Calculated properties

Compound  Symmetry  System  Functional  Remark  Result
zincblende SeZn  F-43m, cubic  molybdenum-for-zinc substitution  HSE06 hybrid DFT  -  300 K emission peak width (FWHM) for capture of a CBM electron by the +2 charge state 0.35 eV
Na$_2$PtSe$_2$  Cmc2$_1$, orthorhombic  interstitial platinum  r²SCAN with HSE06 band edges  further charges may be stable  300 K emission peak width (FWHM) for capture of a CBM electron by the +1 charge state 0.24 eV
MgSe$_4$Y$_2$ spinel  -  selenium vacancy  r²SCAN+rVV10 with HSE06 band edges  further charges may be stable  luminescence band width at 300 K for capture of a hole by the defect with charge +1 0.49 eV
alpha-quartz GeO$_2$  P3$_1$21, trigonal  sulfur-for-oxygen substitution  DD-RSH-CAM  further charges may be stable  300 K emission peak width (FWHM) for capture of a CBM electron by the +1 charge state 0.68 eV
BaF$_6$GaIn  P3m1, trigonal  oxygen-for-fluorine substitution, Wyckoff position 3d (0.83, 0.17, 0.47)  r²SCAN with HSE06 band edges  -  300 K emission peak width (FWHM) for capture of a CBM electron by the 0 charge state 0.77 eV
B$_2$CaO$_6$Si  R-3, rhombohedral  calcium vacancy  r²SCAN with HSE06 band edges  -  300 K emission peak width (FWHM) for capture of a CBM electron by the -1 charge state 0.95 eV
α-AgGaO$_2$  R-3m, rhombohedral  oxygen vacancy  DD-RSH-CAM  further charges may be stable  luminescence band width at 300 K for capture of a hole by the defect with charge +1 0.38 eV
CuMgO4V  #63  Fe-on-Mg substitution (Fe_Mg)  r²SCAN with HSE06 band edges  -  300 K emission peak width (FWHM) for capture of a CBM electron by the +1 charge state 0.39 eV
ordered Cd$_{0.875}$Zn$_{0.125}$Te  F-43m, cubic  tellurium on the cadmium site, site at 0 0 0, multiplicity 4, Wyckoff letter a  r²SCAN+rVV10 with HSE06 band edges  further charges may be stable  300 K emission peak width (FWHM) for capture of a CBM electron by the +1 charge state 0.31 eV
Sr3TeS2  Immm  F on Te's site  r²SCAN+rVV10 with HSE06 band edges  -  luminescence band width at 300 K for capture of a hole by the defect with charge 0 0.52 eV
N$_3$ScW  P2$_1$/m, monoclinic  interstitial tungsten  r²SCAN with HSE06 band edges  further charges may be stable  luminescence band width at 300 K for capture of a hole by the defect with charge +3 0.46 eV
tetragonal O$_3$PbTi  -  chlorine-for-oxygen substitution, Wyckoff position 1b at (0.5, 0.5, 0.84)  r²SCAN with HSE06 band edges  further charges may be stable  luminescence band width at 300 K for capture of a hole by the defect with charge 0 0.59 eV
chalcopyrite As$_2$GeMg  -  magnesium vacancy  HSE06 hybrid DFT  -  300 K emission peak width (FWHM) for capture of a CBM electron by the -1 charge state 0.27 eV
orthorhombic Bi$_2$CaO$_9$Ta$_2$  -  oxygen vacancy, site at 0 0.33 0.43, multiplicity 4, Wyckoff letter a  r²SCAN with HSE06 band edges  further charges may be stable  luminescence band width at 300 K for capture of a hole by the defect with charge +1 0.68 eV
Cl$_2$NbSe$_2$  P-1, triclinic  hydrogen interstitial  r²SCAN+rVV10 with HSE06 band edges  -  300 K emission peak width (FWHM) for capture of a CBM electron by the 0 charge state 0.32 eV
two-layer pseudowollastonite (CaO$_3$Si)  -  interstitial silicon  r²SCAN with HSE06 band edges  further charges may be stable  luminescence band width at 300 K for capture of a hole by the defect with charge 0 0.85 eV
N$_2$O$_3$Ti$_3$  Cmcm, orthorhombic  interstitial titanium  r²SCAN with HSE06 band edges  further charges may be stable  luminescence band width at 300 K for capture of a hole by the defect with charge +3 0.53 eV
MgAl2O4 spinel  Fd-3m  Be on Al's site  r²SCAN with HSE06 band edges  -  300 K emission peak width (FWHM) for capture of a CBM electron by the 0 charge state 0.80 eV
monoclinic Dy$_2$O$_3$  -  magnesium-for-dysprosium substitution, crystallographic site 4i, (x, y, z) = (0.47, 0, 0.19)  r²SCAN with HSE06 band edges  -  300 K emission peak width (FWHM) for capture of a CBM electron by the 0 charge state 0.63 eV
GeS$_2$  P4$_2$/nmc, tetragonal  phosphorus-for-sulfur substitution  r²SCAN+rVV10 with HSE06 band edges  -  luminescence band width at 300 K for capture of a hole by the defect with charge -1 0.36 eV
HgZn3Te4  Pmn21  interstitial Zn  r²SCAN+rVV10 with HSE06 band edges  further charges may be stable  300 K emission peak width (FWHM) for capture of a CBM electron by the +1 charge state 0.21 eV
stibnite S$_3$Sb$_2$  -  antimony vacancy, crystallographic site 4c, frac. coords. [0.03, 0.25, 0.17]  r²SCAN+rVV10 with HSE06 band edges  -  300 K emission peak width (FWHM) for capture of a CBM electron by the +2 charge state 0.31 eV
Be2Si2As3P  C2  O on P's site  r²SCAN with HSE06 band edges  -  300 K emission peak width (FWHM) for capture of a CBM electron by the +1 charge state 0.32 eV
Mg2HgTe3  Cc  Hg vacancy  r²SCAN+rVV10 with HSE06 band edges  further charges may be stable  300 K emission peak width (FWHM) for capture of a CBM electron by the -1 charge state 0.35 eV